Relaxed structures from a DFT study of MoI4 adsorbed on Mo(110) precovered with 10.7 H per nm²

They can include metastable forms and reference structures, such as a clean host or a free molecule. Learned potentials proposed many of the starting structures, and made any amorphous part.

A slab (H12I4Mo65), relaxed in rev-vdW-DF2 with the first 32 atoms held:
81
Lattice="10.9074 0 0 -3.6358 10.2836 0 0 0 25" pbc="T T F"
Mo 0 0 6
Mo 2.727 0 6
Mo 5.454 0 6
Mo 8.181 0 6
Mo -0.909 2.571 6
Mo 1.818 2.571 6
Mo 4.545 2.571 6
Mo 7.272 2.571 6
Mo -1.818 5.142 6
Mo 0.909 5.142 6
Mo 3.636 5.142 6
Mo 6.363 5.142 6
Mo -2.727 7.713 6
Mo 0 7.713 6
Mo 2.727 7.713 6
Mo 5.454 7.713 6
Mo 0.909 1.285 8.226
Mo 3.636 1.285 8.226
Mo 6.363 1.285 8.226
Mo 9.089 1.285 8.226
Mo 0 3.856 8.226
Mo 2.727 3.856 8.226
Mo 5.454 3.856 8.226
Mo 8.181 3.856 8.226
Mo -0.909 6.427 8.226
Mo 1.818 6.427 8.226
Mo 4.545 6.427 8.226
Mo 7.272 6.427 8.226
Mo -1.818 8.998 8.226
Mo 0.909 8.998 8.226
Mo 3.636 8.998 8.226
Mo 6.363 8.998 8.226
Mo -0.001 0.003 10.45
Mo -2.71 7.72 10.442
Mo 0.009 7.707 10.447
Mo 8.173 0 10.484
Mo 4.566 2.542 10.47
Mo 1.817 2.577 10.458
Mo 7.266 2.574 10.475
Mo 9.993 2.572 10.49
Mo -1.8 5.149 10.454
Mo 0.917 5.138 10.45
Mo 3.659 5.128 10.458
Mo 6.39 5.134 10.472
Mo 2.743 7.691 10.454
Mo 5.461 7.704 10.465
Mo -0.905 10.281 10.452
Mo 1.823 10.259 10.451
Mo 0.92 1.248 12.646
Mo 3.641 1.221 12.643
Mo 9.08 1.288 12.631
Mo 2.748 3.803 12.623
Mo -0.823 6.438 12.605
Mo 1.875 6.388 12.646
Mo 0.939 8.946 12.627
Mo -1.769 8.995 12.65
Mo 6.425 8.997 12.606
Mo 6.371 1.259 12.744
Mo 0.027 3.807 12.707
Mo 5.513 3.808 12.687
Mo 8.211 3.844 12.7
Mo 4.57 6.371 12.678
Mo 7.313 6.393 12.654
Mo 3.691 8.982 12.689
H 4.872 0.266 13.724
H 10.405 0.37 13.697
H 1.347 2.916 13.74
H 4.014 2.9 13.686
H 0.442 5.543 13.712
H 8.689 5.627 13.659
H 2.214 8.025 13.714
H 4.983 8.043 13.677
H -0.507 8.078 13.748
H 7.703 8.088 13.696
H 2.177 0.379 13.773
H 3.103 5.468 13.755
Mo 6.845 2.762 14.775
I 6.01 5.538 15.051
I 7.466 0.062 15.243
I 9.528 3.394 15.308
I 4.867 2.433 16.612

A slab (H12I4Mo65), relaxed in rev-vdW-DF2 with the first 32 atoms held:
81
Lattice="10.9074 0 0 -3.6358 10.2836 0 0 0 25" pbc="T T F"
Mo 0 0 6
Mo 2.727 0 6
Mo 5.454 0 6
Mo 8.181 0 6
Mo -0.909 2.571 6
Mo 1.818 2.571 6
Mo 4.545 2.571 6
Mo 7.272 2.571 6
Mo -1.818 5.142 6
Mo 0.909 5.142 6
Mo 3.636 5.142 6
Mo 6.363 5.142 6
Mo -2.727 7.713 6
Mo 0 7.713 6
Mo 2.727 7.713 6
Mo 5.454 7.713 6
Mo 0.909 1.285 8.226
Mo 3.636 1.285 8.226
Mo 6.363 1.285 8.226
Mo 9.089 1.285 8.226
Mo 0 3.856 8.226
Mo 2.727 3.856 8.226
Mo 5.454 3.856 8.226
Mo 8.181 3.856 8.226
Mo -0.909 6.427 8.226
Mo 1.818 6.427 8.226
Mo 4.545 6.427 8.226
Mo 7.272 6.427 8.226
Mo -1.818 8.998 8.226
Mo 0.909 8.998 8.226
Mo 3.636 8.998 8.226
Mo 6.363 8.998 8.226
Mo -1.802 5.156 10.447
Mo -2.711 7.717 10.443
Mo 0.015 7.701 10.446
Mo -0.908 10.271 10.447
Mo 1.821 10.265 10.448
Mo 8.173 0.001 10.48
Mo 10.903 0.006 10.457
Mo 1.831 2.562 10.469
Mo 4.551 2.551 10.47
Mo 7.273 2.57 10.467
Mo 9.994 2.569 10.477
Mo 0.934 5.124 10.458
Mo 3.643 5.132 10.461
Mo 6.379 5.153 10.47
Mo 2.748 7.692 10.464
Mo 5.456 7.71 10.471
Mo 0.916 1.24 12.639
Mo 0.056 3.85 12.646
Mo 5.492 3.845 12.609
Mo -0.849 6.413 12.642
Mo 0.938 8.922 12.608
Mo -1.779 8.964 12.641
Mo 6.425 9.008 12.616
Mo 3.672 1.238 12.658
Mo 6.371 1.284 12.69
Mo 9.089 1.259 12.69
Mo 2.776 3.816 12.712
Mo 8.186 3.837 12.685
Mo 1.858 6.37 12.652
Mo 4.59 6.399 12.697
Mo 7.336 6.415 12.659
Mo 3.703 9.015 12.69
H 4.882 0.212 13.67
H 2.193 0.326 13.719
H 10.415 0.38 13.745
H 1.275 2.895 13.739
H 9.578 2.944 13.668
H 8.693 5.532 13.678
H 2.228 8.016 13.691
H 4.982 8.084 13.705
H 7.694 8.124 13.725
H 0.393 5.526 13.772
H 3.11 5.51 13.774
H -0.508 8.076 13.752
Mo 6.832 2.95 14.734
I 3.986 2.679 15.122
I 6.047 5.697 15.111
I 7.455 0.258 15.216
I 8.748 3.537 16.604

A slab (H12I4Mo65), relaxed in rev-vdW-DF2 with the first 32 atoms held:
81
Lattice="10.9074 0 0 -3.6358 10.2836 0 0 0 25" pbc="T T F"
Mo 0 0 6
Mo 2.727 0 6
Mo 5.454 0 6
Mo 8.181 0 6
Mo -0.909 2.571 6
Mo 1.818 2.571 6
Mo 4.545 2.571 6
Mo 7.272 2.571 6
Mo -1.818 5.142 6
Mo 0.909 5.142 6
Mo 3.636 5.142 6
Mo 6.363 5.142 6
Mo -2.727 7.713 6
Mo 0 7.713 6
Mo 2.727 7.713 6
Mo 5.454 7.713 6
Mo 0.909 1.285 8.226
Mo 3.636 1.285 8.226
Mo 6.363 1.285 8.226
Mo 9.089 1.285 8.226
Mo 0 3.856 8.226
Mo 2.727 3.856 8.226
Mo 5.454 3.856 8.226
Mo 8.181 3.856 8.226
Mo -0.909 6.427 8.226
Mo 1.818 6.427 8.226
Mo 4.545 6.427 8.226
Mo 7.272 6.427 8.226
Mo -1.818 8.998 8.226
Mo 0.909 8.998 8.226
Mo 3.636 8.998 8.226
Mo 6.363 8.998 8.226
Mo -2.714 7.715 10.436
Mo 0.014 7.703 10.442
Mo -0.908 10.27 10.437
Mo 1.819 10.269 10.446
Mo 8.17 0.001 10.471
Mo 10.9 0.01 10.457
Mo 1.82 2.57 10.483
Mo 4.554 2.553 10.473
Mo 7.273 2.572 10.469
Mo 9.989 2.58 10.491
Mo -1.802 5.149 10.455
Mo 0.93 5.125 10.471
Mo 3.647 5.134 10.455
Mo 6.39 5.142 10.473
Mo 2.751 7.696 10.464
Mo 5.452 7.704 10.457
Mo 0.933 1.228 12.633
Mo 3.658 1.241 12.65
Mo 5.488 3.841 12.605
Mo -0.831 6.438 12.614
Mo 7.324 6.428 12.647
Mo 0.93 8.935 12.604
Mo -1.782 8.987 12.639
Mo 6.415 8.989 12.601
Mo 9.052 1.238 12.655
Mo 6.374 1.283 12.7
Mo 0.036 3.847 12.723
Mo 2.785 3.827 12.703
Mo 8.19 3.86 12.731
Mo 1.872 6.391 12.655
Mo 4.596 6.396 12.697
Mo 3.685 9.011 12.678
H -0.478 2.212 13.523
H 4.882 0.225 13.663
H 10.32 0.236 13.706
H 2.183 0.33 13.745
H 8.685 5.637 13.657
H 2.207 8.037 13.707
H -0.517 8.091 13.748
H 4.97 8.094 13.705
H 7.689 8.12 13.712
H 1.371 3.035 13.767
H 3.114 5.527 13.784
H 0.442 5.609 13.751
Mo 6.827 2.992 14.716
I 3.995 2.687 15.125
I 6.059 5.726 15.151
I 7.386 0.293 15.29
I 9.408 3.693 15.57

A slab (H12I4Mo65), relaxed in rev-vdW-DF2 with the first 32 atoms held:
81
Lattice="10.9074 0 0 -3.6358 10.2836 0 0 0 25" pbc="T T F"
Mo 0 0 6
Mo 2.727 0 6
Mo 5.454 0 6
Mo 8.181 0 6
Mo -0.909 2.571 6
Mo 1.818 2.571 6
Mo 4.545 2.571 6
Mo 7.272 2.571 6
Mo -1.818 5.142 6
Mo 0.909 5.142 6
Mo 3.636 5.142 6
Mo 6.363 5.142 6
Mo -2.727 7.713 6
Mo 0 7.713 6
Mo 2.727 7.713 6
Mo 5.454 7.713 6
Mo 0.909 1.285 8.226
Mo 3.636 1.285 8.226
Mo 6.363 1.285 8.226
Mo 9.089 1.285 8.226
Mo 0 3.856 8.226
Mo 2.727 3.856 8.226
Mo 5.454 3.856 8.226
Mo 8.181 3.856 8.226
Mo -0.909 6.427 8.226
Mo 1.818 6.427 8.226
Mo 4.545 6.427 8.226
Mo 7.272 6.427 8.226
Mo -1.818 8.998 8.226
Mo 0.909 8.998 8.226
Mo 3.636 8.998 8.226
Mo 6.363 8.998 8.226
Mo -1.802 5.156 10.447
Mo -2.711 7.717 10.443
Mo 0.015 7.701 10.446
Mo -0.908 10.271 10.447
Mo 1.821 10.265 10.448
Mo 8.173 0.001 10.48
Mo 10.903 0.006 10.457
Mo 1.831 2.562 10.468
Mo 4.551 2.551 10.47
Mo 7.273 2.57 10.466
Mo 9.994 2.569 10.477
Mo 0.934 5.124 10.457
Mo 3.643 5.132 10.461
Mo 6.379 5.153 10.47
Mo 2.748 7.692 10.464
Mo 5.455 7.71 10.471
Mo 0.915 1.24 12.639
Mo 0.056 3.849 12.646
Mo 5.492 3.845 12.61
Mo -0.849 6.412 12.642
Mo 0.938 8.922 12.608
Mo -1.779 8.964 12.642
Mo 6.425 9.009 12.616
Mo 3.671 1.237 12.658
Mo 6.371 1.284 12.689
Mo 9.089 1.259 12.69
Mo 2.776 3.816 12.712
Mo 8.186 3.836 12.685
Mo 1.858 6.369 12.652
Mo 4.59 6.399 12.696
Mo 7.336 6.415 12.659
Mo 3.702 9.014 12.69
H 4.883 0.212 13.67
H 2.192 0.326 13.719
H 10.415 0.379 13.745
H 1.275 2.894 13.739
H 9.578 2.944 13.668
H 8.692 5.53 13.678
H 2.227 8.016 13.691
H 4.982 8.084 13.705
H 7.694 8.123 13.724
H 0.392 5.526 13.771
H 3.11 5.51 13.774
H -0.508 8.076 13.752
Mo 6.831 2.949 14.735
I 3.985 2.677 15.122
I 6.045 5.697 15.112
I 7.458 0.258 15.214
I 8.747 3.541 16.603

A slab (H12I4Mo65), relaxed in rev-vdW-DF2 with the first 32 atoms held:
81
Lattice="10.9074 0 0 -3.6358 10.2836 0 0 0 25" pbc="T T F"
Mo 0 0 6
Mo 2.727 0 6
Mo 5.454 0 6
Mo 8.181 0 6
Mo -0.909 2.571 6
Mo 1.818 2.571 6
Mo 4.545 2.571 6
Mo 7.272 2.571 6
Mo -1.818 5.142 6
Mo 0.909 5.142 6
Mo 3.636 5.142 6
Mo 6.363 5.142 6
Mo -2.727 7.713 6
Mo 0 7.713 6
Mo 2.727 7.713 6
Mo 5.454 7.713 6
Mo 0.909 1.285 8.226
Mo 3.636 1.285 8.226
Mo 6.363 1.285 8.226
Mo 9.089 1.285 8.226
Mo 0 3.856 8.226
Mo 2.727 3.856 8.226
Mo 5.454 3.856 8.226
Mo 8.181 3.856 8.226
Mo -0.909 6.427 8.226
Mo 1.818 6.427 8.226
Mo 4.545 6.427 8.226
Mo 7.272 6.427 8.226
Mo -1.818 8.998 8.226
Mo 0.909 8.998 8.226
Mo 3.636 8.998 8.226
Mo 6.363 8.998 8.226
Mo -1.802 5.148 10.445
Mo -2.713 7.723 10.446
Mo 0.011 7.702 10.447
Mo 10.898 0.015 10.461
Mo 1.827 2.578 10.475
Mo 4.558 2.552 10.464
Mo 7.275 2.563 10.461
Mo 9.996 2.571 10.495
Mo 0.929 5.123 10.472
Mo 3.644 5.136 10.458
Mo 6.385 5.138 10.459
Mo 2.746 7.693 10.468
Mo 5.449 7.71 10.458
Mo -0.917 10.272 10.451
Mo 1.815 10.266 10.45
Mo 4.527 10.282 10.473
Mo 3.666 1.256 12.642
Mo 5.49 3.835 12.595
Mo 7.306 6.392 12.623
Mo -0.833 6.457 12.608
Mo 0.92 8.933 12.614
Mo 6.377 8.973 12.589
Mo 0.863 1.242 12.686
Mo 6.377 1.286 12.696
Mo 9.056 1.289 12.667
Mo 2.776 3.819 12.697
Mo 0.025 3.854 12.696
Mo 8.216 3.862 12.702
Mo 1.873 6.407 12.659
Mo 4.585 6.389 12.704
Mo -1.8 8.985 12.675
Mo 3.692 9.005 12.691
H 8.675 5.635 13.631
H 7.643 7.974 13.638
H 4.9 0.226 13.652
H 2.293 0.413 13.687
H 1.331 2.931 13.718
H 0.443 5.579 13.722
H 2.195 8.049 13.725
H 4.95 8.081 13.729
H -3.189 9.915 13.666
H 3.109 5.524 13.786
H -0.534 8.087 13.775
H -0.453 1.408 13.952
Mo 6.853 2.976 14.7
I 4.014 2.672 15.128
I 7.5 0.297 15.245
I 6.081 5.705 15.156
I 9.483 3.674 15.448
